First-principles data

At the r²SCAN level, the point defect Li_{Ni} in hexagonal AlAuNiZr (P-6m2) (substitution level 1/8) shows a substitution energy E_sub of 0.86 eV.
According to r²SCAN, monoclinic Co8SiGe3 (Pm) has a magnetic moment per atom of 0.55 μB/atom.
According to SevenNet-l3i5 (machine-learned potential), Cs2PbSn2Te4 (C2/m) has a mean atomic volume of 41.9 Å³/atom.
At the HSE06 level, the point defect v_{Al} (q = 0) in B8 AlP (supercell of 72 atoms, under phosphorus-rich conditions) (remark: doubtful: it includes the strain energy of another functional's geometry) shows a defect formation enthalpy ΔH_f of 2.36 eV.
According to vdW-DF3-opt1, hexagonal Zn6Au3Ca2 (P-62m) (remark: doubtful) has an average DOS within approximately ±0.4 eV of the Fermi level of 0.379 states/eV per atom.
According to PBEsol, an orthorhombic Sn2Cu2La3(100) slab (Immm) (film thickness 10.9 Å) has an E_vac − E_F of 3.42 eV.
According to MACE-MPA-0 (machine-learned potential), a rhombohedral BiBaO3(11-20) slab (R-3) (film thickness 6.2 Å) has a surface energy σ of 0.54 J m⁻².
At the PET-OMAD-S (machine-learned potential) level, LiScPdSn (F-43m) shows a modulus of rigidity (Hill average) of 44.36 GPa, a Hill Young's modulus E_H of 114.9 GPa, a C11 of 120.5 GPa, a C12 of 79.64 GPa, a C44 of 73.98 GPa and a ν_VRH of 0.295.